DFT results

amorphous SiO2 surface carrying 4.1 × 10¹⁴ OH/cm², band of the umbrella of CH3 bonded to N (2 modes per cell) at the reacting site before the step O-H* + (O)2Hf(NEtMe)2* → (O)3Hf(NEtMe)* + HNEtMe (earlier: Hf(NEtMe)4 binds at O-H and loses NEtMe as HNEtMe, then the grafted group loses NEtMe as HNEtMe to another O-H), lateral cell size 1.5 nm²
functional: r2SCAN+rVV10
remark: such values missed their lab check in r2SCAN+rVV10; one small patch, and a learned potential made the glass
intensity-weighted centroid of the harmonic frequencies: 1438 cm^-1